Computed values

Compound, Symmetry, Case, Method, Specific surface energy [J m-2]
NaCsTe(100) surface, #129, 10.5 Å film, DFT-r2SCAN, 0.28